We ran DFT (r2SCAN) on MoFe₄Al₃ intermetallic [P4/mmm, #123] and found that its average Bader volume per Mo atom is 15.8 Å³, its average Bader volume per Fe atom is 16.0 Å³ and its average Bader volume per Al atom is 7.6 Å³.

When Cs3Ce2AcSe6 [C2/m] is calculated with r2SCAN+rVV10, the electron effective mass m_e* at 7° from a is 9.1 m0, the electron effective mass m_e* along the b direction is 9.1 m0 and the effective mass of electrons at an angle of 7° to the normal of the ab plane is 13 m0.

We ran DFT (r2SCAN) on HfNi4As2 [P42/mnm] (remark: metallic, and in good metals electrons carry most of the heat) and found that its electronic thermal conductivity κ_e at 300 K estimated using the Wiedemann-Franz law is 15 W/m-K, its B/G is 2.96, its speed of longitudinal sound waves is 5.20 km/s, its sound velocity v_T (shear mode) is 2.51 km/s, its mean sound speed is 2.82 km/s, its Debye characteristic temperature is 357 K and its glass limit of κ_lat is 1.0 W/m-K.

We ran DFT (r2SCAN) on LiAc₂NbO₆ (lithium actinium niobium oxide) [P2₁/c, #14] and found that its hole effective mass along b is 4.2 m0, its m_h at 15° to [001] is 4.3 m0 and its hole eff. mass (15° from bc-plane normal) is 5.6 m0.

We ran r2SCAN+rVV10 on K₃InPa₂Te₆ (potassium indium protactinium telluride) [C2/m, #12] and found that its conduction-band effective mass is 14.00 m0.

We ran DFT (r2SCAN) on Ru₃CuAl₄ intermetallic [Pmmm, #47] and found that its bulk modulus B_0 is 197 GPa.

We ran DFT (r2SCAN) on MgIrF₆ (magnesium iridium fluoride) [R3̄, #148] and found that its average volume per atom is 12 Å3/atom.

When Na2NiAlF7 [Imma] is calculated with r2SCAN+U, the average QTAIM charge of Na is 0.92 e, the average QTAIM charge of Ni is 1.51 e, the average QTAIM charge of Al is 2.64 e and the average QTAIM charge of F is -0.86 e.

When Zr₅Fe₂Pt intermetallic [I4/mcm, #140] is calculated with DFT (r2SCAN), the shear modulus is 15.2 GPa, the elastic modulus (E) is 43.7 GPa, the Poisson's ratio is 0.44, the ρ_calc is 8.31 g/cm³, the bulk modulus is 119 GPa and the universal anisotropy is 3.8.

When C₆H₄Br₂O [P2₁/c, #14] is calculated with r2SCAN+rVV10, the O-site V_zz is 14.6 ×10²¹ V/m², the asymmetry parameter of the electric field gradient at O is 0.83, the size of the O NMR quadrupolar coupling C_Q is 9.03 MHz and the max. NQR freq. (O) is 2.46 MHz.

When BrCCe [C2/m, #12] is calculated with r2SCAN+rVV10, the calculated energy gap is 0.1 eV.

When TlAgZrSe₃ (thallium silver zirconium selenide) [P2₁/m, #11] is calculated with r2SCAN+rVV10, the average volume per atom is 25 Å3/atom.